Computed values

Q: What does RPBE-D3//r2SCAN+rVV10 give for SO₂ adsorbed on silicon (100)-(2×1) with one OH and one H on every dimer, the OH groups lined up on the same side of the row (coverage 0.85 per nm², reacted: 2 of its O on 1 Si, inserted into a surface bond, and in the surface 1 Si-Si bond opened) (remark: not checked against measurements; other products may be lower)?
A: The ΔE_ads, reactive, from the gas phase (exothermic < 0) is -1.23 eV.